(1 1 0)-oriented HgF₂ surface in Fm3̄m, #225, 9.8 Å slab; r2SCAN+SOC (remark: doubtful: it includes the strain energy of another functional's geometry); surface formation energy: 0.53 J/m^2
CaMgAuAl in C2/m, (110) surface, 8.1 Å film; DFT (LDA) (remark: doubtful: it includes the strain energy of another functional's geometry); surface formation energy: 1.17 J/m^2
(112̄0)-oriented Ga₃In₂AsSb₄ surface in R3m, #160, 8.8 Å slab; PET-MAD-S 1.6 (machine-learned potential); surface formation energy: 0.51 J/m^2
(112̄0)-oriented Pt₂YbB surface in P6₂22, #180, 3.6 Å slab; DFT-PBEsol; surface formation energy: 1.69 J/m^2
MgHfNiZn in F-43m, (110) surface, 4.4 Å film; DFT (r2SCAN); surface formation energy: 1.46 J/m^2
(0 1 0)-oriented Ru₂Cr surface in Pnma, #62, 4.0 Å slab; vdW-DF2 (remark: doubtful: it includes the strain energy of another functional's geometry); surface formation energy: 1.89 J/m^2
(1 0 0)-oriented CuCa₂O₃ surface in Immm, #71, 9.7 Å slab; DFT (r2SCAN); surface formation energy: 1.58 J/m^2
InSnBr3 in R3c, (11-20) surface, 8.0 Å film; HISS (remark: doubtful: it includes the strain energy of another functional's geometry); surface formation energy: 0.04 J/m^2
(1 0 0)-oriented FeLaBaO₄ surface in I4mm, #107, 9.4 Å slab; DFT-PBEsol; surface formation energy: 0.99 J/m^2
(1 0 0)-oriented Cu₂HfSi₂ surface in I4/mmm, #139, 7.4 Å slab; DFT-PBEsol; surface formation energy: 1.97 J/m^2
(112̄0)-oriented BiRbF₆ surface in R3̄, #148, 11.7 Å slab; DFT (r2SCAN); surface formation energy: 0.12 J/m^2
(112̄0)-oriented NiRu₂Mo₃ surface in P6̄m2, #187, 5.4 Å slab; hybrid DFT (HSE06) (remark: doubtful: it includes the strain energy of another functional's geometry); surface formation energy: 2.69 J/m^2
(1 0 0)-oriented UPTe surface in I4/mmm, #139, 8.0 Å slab; rVV10 (remark: doubtful: it includes the strain energy of another functional's geometry); surface formation energy: 0.91 J/m^2
MoCr in Fd-3m, (110) surface, 8.5 Å film; WC (remark: doubtful: it includes the strain energy of another functional's geometry); surface formation energy: 3.30 J/m^2
(1 1 0)-oriented RhIr₄Mo₅ surface in P4/mmm, #123, 5.8 Å slab; DFT-PBEsol; surface formation energy: 3.52 J/m^2
(1 0 0)-oriented RuNiLaGe₂ surface in I4̄m2, #119, 6.1 Å slab; DFT (LDA) (remark: doubtful: it includes the strain energy of another functional's geometry); surface formation energy: 1.69 J/m^2
(0 0 1)-oriented scheelite-type MoCaO₄ surface, 11.3 Å slab; CHGNet 0.3.0 (machine-learned potential); surface formation energy: 0.27 J/m^2
(1 0 0)-oriented Ir₂Si surface in Pnma, #62, 7.9 Å slab; DFT-PBEsol; surface formation energy: 2.68 J/m^2
(112̄0)-oriented SnPbMgS₃ surface in P3m1, #156, 7.9 Å slab; DFT (r2SCAN) (remark: doubtful: it includes the strain energy of another functional's geometry); surface formation energy: 0.21 J/m^2
(1 0 0)-oriented Ag₃PSe₄ surface in Pmn2₁, #31, 15.7 Å slab; hybrid DFT (HSE06); surface formation energy: 0.18 J/m^2
(1 0 0)-oriented Al₂Ag₂Sr surface in I4/mmm, #139, 6.5 Å slab; rev-vdW-DF2 (remark: doubtful: it includes the strain energy of another functional's geometry); surface formation energy: 0.99 J/m^2
(0 1 0)-oriented ZnHg₃S₄ surface in Cm, #8, 10.1 Å slab; HISS+SOC (remark: doubtful: it includes the strain energy of another functional's geometry); surface formation energy: 0.28 J/m^2
(112̄0)-oriented GeHfO₃ surface in R3m, #160, 8.6 Å slab; SevenNet-0 (machine-learned potential); surface formation energy: 0.59 J/m^2
(101̄1)-oriented CaKBr₃ surface in R3̄, #148, 12.5 Å slab; DFT (r2SCAN); surface formation energy: 0.25 J/m^2
(1 0 1)-oriented Hf₄SiP surface in P4/mcc, #124, 8.1 Å slab; DFT-PBEsol; surface formation energy: 2.31 J/m^2
(1 1 0)-oriented LaCaS₂ surface in P4/mmm, #123, 17.2 Å slab; DFT-PBEsol; surface formation energy: 0.59 J/m^2
(1 0 0)-oriented Al₂Ga₄AsSb₅ surface in C2, #5, 12.8 Å slab; hybrid DFT (HSE06); surface formation energy: 0.59 J/m^2
(1 0 0)-oriented SnInPd₃ surface in C2/m, #12, 19.4 Å slab; SevenNet-0 (machine-learned potential); surface formation energy: 0.71 J/m^2
(101̄0)-oriented Sc₂Se surface in P6₃/mmc, #194, 9.2 Å slab; DFT-PBEsol; surface formation energy: 1.22 J/m^2
(1 1 0)-oriented PdIrLa₂ surface in Fm3̄m, #225, 10.1 Å slab; DFT (LDA) (remark: doubtful: it includes the strain energy of another functional's geometry); surface formation energy: 0.91 J/m^2
(112̄0)-oriented AlGaIrCa surface in R3m, #160, 17.1 Å slab; r2SCAN+SOC (remark: doubtful: it includes the strain energy of another functional's geometry); surface formation energy: 1.35 J/m^2
(0001)-oriented In₂Hf₆N surface in P3̄m1, #164, 10.2 Å slab; PET-OMat-S (machine-learned potential); surface formation energy: 1.51 J/m^2